Simulation summary

Q: What does r²SCAN+rVV10 give for an unsupported (111) nanosheet comprising 6 cationic layers of m-Hf₀.₅Zr₀.₅O₂ (P21/c) (clean surfaces, Hf and Zr occupying alternate lattice planes) (remark: not checked against measurements)?
A: The mean surface M–(μ_2-O) bond distance is 2.00 Å, the Bader partial charge averaged over surface oxygen atoms bridging 2 cations is -1.26 e, the mean surface M–(μ_3-O) bond distance is 2.15 Å, the Bader partial charge averaged over surface oxygen atoms bridging 3 cations is -1.33 e, the mean surface M–(μ_4-O) bond distance is 2.21 Å and the Bader partial charge averaged over surface oxygen atoms bridging 4 cations is -1.35 e.

Task: estimate the r²SCAN+rVV10 result for a substrate-free ZrO₂ film 4 cation layers thick, cut parallel to the (100) plane of the non-polar Pbcn crystal (pristine surface, indexed using lattice parameters 5.0, 5.6 and 5.2 Å) (remark: not checked against measurements; the Pbcn crystal isn't quite a minimum; the film left that phase as it relaxed, and what it became depends on the search).
Answer: mean surface M–(μ_2-O) bond distance 1.98 Å, Bader partial charge averaged over surface oxygen atoms bridging 2 cations -1.21 e, mean surface M–(μ_4-O) bond distance 2.30 Å and Bader partial charge averaged over surface oxygen atoms bridging 4 cations -1.38 e

Q: What does r²SCAN+rVV10 give for an unsupported (010) nanosheet comprising 6 cationic layers of m-HfO₂ (P21/c) (biaxially strained by +1.5%, no adsorbates) (remark: not checked against measurements)?
A: The mean surface M–(μ_2-O) bond distance is 1.99 Å, the Bader partial charge averaged over surface oxygen atoms bridging 2 cations is -1.24 e, the mean surface M–(μ_4-O) bond distance is 2.23 Å and the Bader partial charge averaged over surface oxygen atoms bridging 4 cations is -1.37 e.

Task: estimate the r²SCAN+rVV10 result for a free-standing (110) film of 4 cation layers cut from rutile (P42/mnm) TiO2 (in-plane lattice relaxed, with areas as cut, bare) (remark: not checked against measurements).
Answer: mean surface M–(μ_2-O) bond distance 1.81 Å, Bader partial charge averaged over surface oxygen atoms bridging 2 cations -1.03 e, mean surface M–(μ_3-O) bond distance 1.96 Å and Bader partial charge averaged over surface oxygen atoms bridging 3 cations -1.20 e